Formula, Case, Theory, Remark, Result
chlorine-assisted abstraction CH3OH* + Cl* → CH3O* + HCl* on Mo(110) precovered with 5.3 Cl per nm², periodic surface cell of 1.12 square nanometres, harmonic transition-state theory on RPBE//rev-vdW-DF2, "the layer rearranges into a higher form than its reference, and a lower one may exist", "log10 of the forward rate constant in s⁻¹ (200 °C, per site at unit coverages) 4.3; log10 of the forward rate constant in s⁻¹ (300 °C, per site at unit coverages) 5.9; log10 of the forward rate constant in s⁻¹ (400 °C, per site at unit coverages) 7.1"
reaction Ru(Me-amd)2(CO)2* → Ru(Me-amd)2(CO)* + CO* on Ru(10-15) precovered with 5.9 Al per nm², "1.69 nm² cell, Me-amd: N,N'-dimethylacetamidinate", harmonic transition-state theory on RPBE//rev-vdW-DF2, "only an estimate, as no saddle converged; may be too fast, as any rise to the separated fragments isn't counted; further bonds break past the saddle", log10 of the forward rate constant in s⁻¹ (200 °C) 10.7; log10 of the forward rate constant in s⁻¹ (300 °C) 11.2; log10 of the forward rate constant in s⁻¹ (400 °C) 11.6; log10 of the reaction probability per collision from the gas (300 °C) -5.0
the reaction H2O* → OH* + H* on Rh(111) precovered with 1.3 hfac per nm², "1.57 nm² cell, hfac: hexafluoroacetylacetonate", harmonic transition-state theory on RPBE//rev-vdW-DF2, -, "log10 of the forward rate constant in s⁻¹ (200 °C) 0.3; log10 of the forward rate constant in s⁻¹ (300 °C) 2.6; log10 of the forward rate constant in s⁻¹ (400 °C) 4.2; log10 of the backward rate constant in s⁻¹ (300 °C, per site at unit coverages) 6.6"
reaction Ir(acac)(CO)2* → Ir(acac)(CO)* + CO* on Ir(111) precovered with 5.6 CO per nm², "1.61 nm² cell, acac: acetylacetonate", harmonic transition-state theory on r2SCAN+rVV10//rev-vdW-DF2, "the same calculation in rev-vdW-DF2 missed its lab check on clean surfaces' barriers; may be too fast, as any rise to the separated fragments isn't counted", "log10 of the forward rate constant in s⁻¹ (200 °C) 7.0; log10 of the forward rate constant in s⁻¹ (300 °C) 8.2; log10 of the forward rate constant in s⁻¹ (400 °C) 9.0; log10 of the reaction probability per collision from the gas (300 °C, if the layer doesn't block it) 0.0"
reaction AlH(CH3)2* → AlH(CH3)* + CH3* on Al-terminated RuAl(100) precovered with 3.1 (Cp) per nm², periodic surface cell of 1.61 square nanometres, harmonic transition-state theory on r2SCAN+rVV10//rev-vdW-DF2, "the same calculation in rev-vdW-DF2 missed its lab check on clean surfaces' barriers; an adsorbed state may be short-lived; no saddle, and the path may rise further", log10 of the forward rate constant in s⁻¹ (200 °C) 5.9; log10 of the forward rate constant in s⁻¹ (300 °C) 6.8; log10 of the forward rate constant in s⁻¹ (400 °C) 7.5